Simulation summary

crystal & system & theory & remark & result \\
\hline
GaN (wurtzite), Lu content 33.3% of cation sites & (0001) film at +2% biaxial strain, one quasi-random Ga32Lu16N48 cell, single domain & r2SCAN+rVV10 & not checked against measurements & piezoelectric constant e$_{33}$ 2.31 C m⁻²; piezoelectric constant e$_{31}$ -0.53 C m⁻²; piezoelectric constant e$_{15}$ -0.17 C m⁻²; effective e$_{31}$ of a clamped film -1.86 C m⁻² \\
inward diffusion of B at the stepped Rh(211) surface & 1.4 B atoms/nm², from its most stable site up to 2.15 Å deep to that 2.15 to 4.3 Å deep & RPBE on rescaled rev-vdW-DF2 geometries & not checked against measurements & overall energy barrier without zero-point correction 2.14 eV \\
non-crystalline SrTiO$_{3}$ & reaction Ti-O + H2 → Ti-H + H-O of one molecule with one Ti-O bond, mean over 3 typical bonds & r2SCAN+rVV10 & barely checked against measurements; a learned potential made the glass; probably about 0.2 eV too low, to judge by coupled cluster on molecules; the search is unsure in glasses with a metal; reducing the cations instead may be far more favourable; at some sites the attacked bond doesn't fully break & barrier height ΔE‡ relative to the infinitely separated molecule and glass 1.70 eV \\
single Ru adatom on a single pseudomorphic layer of Cu on Pt(111) & - & transition-state theory on PBEsol with r2SCAN+rVV10's prefactor & not checked against measurements; the adatom is metastable, as it's lower once it enters or rearranges the surface; it's partly embedded in the top layer; functionals disagree on its spin; the added element's arrangement is assumed; the prefactor is assumed, and may be tenfold off; only a scale, as the barrier is under 3 kT & atomic exchange rate per path, adatom with surface atom, at 25 °C 3.2e+12 s⁻¹; atomic exchange rate per path, adatom with surface atom, at 100 °C 3.3e+12 s⁻¹; atomic exchange rate per path, adatom with surface atom, at 250 °C 3.4e+12 s⁻¹; atomic exchange rate per path, adatom with surface atom, at 400 °C 3.5e+12 s⁻¹ \\
F/4H-SiC(11-20) at 14.9 F per nm², starting from the bare surface & 1.07 nm² cell & r2SCAN+rVV10 & a rebuilt layer, which a real surface needn't reach; from a provisional projection & average F–Si ICOHP of added F bonded to 1 Si -8.91 eV; ⟨ICOBI⟩(F–Si), added F, CN_Si = 1 0.67 \\
bixbyite Y$_{2}$O$_{3}$(111) fluorinated to 9.3 F nm⁻² & etch step *YF3 + HF(g) → *YF3-F + H (on 1 O), where F is shared with Y (HF splitting its H-F bond), 1.94 nm² cell & rev-vdW-DF2//r2SCAN+rVV10 & not checked against measurements; the surface has many forms, and lower ones may exist & energy of adsorption before reaction (negative = favourable) -0.77 eV; E$_{rxn}$ (product minus isolated reactants) 0.13 eV \\
monoclinic (P21/c) HfO2 with Mg on 6.25% of the cation sites and compensating vacancies on 3.12% of the O sites & clamped to the polar phase's (001) plane at -2% biaxial strain, in its own lowest orientation, one quasi-random Hf30Mg2O62 cell & DFT (r2SCAN) & not checked against measurements & relative energy with respect to the ferroelectric Pca2_1 film -51.8 meV per formula unit \\
[Cu(C$_{9}$H$_{6}$NO)(H$_{2}$O)$_{3}$]⁺ in aqueous solution & square pyramidal, doublet, ligand bound by 1 phenolic O and 1 ring N; ligand, in any protonation state: 8-hydroxyquinolinate & ωB97M-V/SMD//B3LYP-D4 with 12 explicit outer waters & - & net IAO charge on the outer-sphere waters 0.18 e \\
HfO2 & recoiling Hf atom, monoclinic baddeleyite structure, axes a < b < c, β = 99°, bonded to 7 O, 192-atom cell at 0 K, kicked along [-1 0.71 -0.52], 22° from pointing at a bonded neighbour, on a line that passes 0.8 Å from the O atom 4.9 Å ahead, one trajectory after a recoil of 32.6 eV & HSE06 on r2SCAN geometries & not checked against measurements & highest potential energy of any trajectory frame, referenced to the ideal crystal 24.32 eV \\
non-crystalline CaMgSi$_{2}$O$_{6}$ & reaction Ca-O + HF → Ca-F + H-O of one molecule with one Ca-O bond, at one 2.26 Å bond picked as typical, with the attacked Ca bonded to 6 O, and the leaving O to 1 Si and 3 Ca at angles of 90°, 117° and 127° to the bond & PBE0-D3(BJ) on r2SCAN+rVV10 geometries & a learned potential made the glass; the molecule falls apart with no barrier; the attacked bond doesn't fully break & computed supercell band gap at Γ in the product state 6.52 eV \\
Ta(110) at a terrace loading of 0.8 Cl/nm² & etch step *TaCl + *Cl → TaCl2(g) (the Ta is an adatom, and takes Cl from the terrace), 1.23 nm² cell & transition-state theory on rev-vdW-DF2//r2SCAN+rVV10 & not checked against measurements; a higher saddle may lie on the way; its electronic state is in doubt; the products lie above the transition state & log10(k [s⁻¹]) of the activated step at 25 °C 8.4; log10(k [s⁻¹]) of the activated step at 250 °C 10.2; log10(k [s⁻¹]) of the activated step at 600 °C 11.1 \\
NH-terminated TiN(111) with NH at every N site of the next layer & reaction N-H* + Hf(NEtMe)4 → N-Hf(NEtMe)3* + HNEtMe (first ligand exchange), 0.93 nm² cell & r2SCAN+rVV10 & crowded by its periodic images & net charge of the reacting H atom from Bader analysis of the transition state 0.50 e; net charge of the reacting Hf atom from Bader analysis of the transition state 2.40 e \\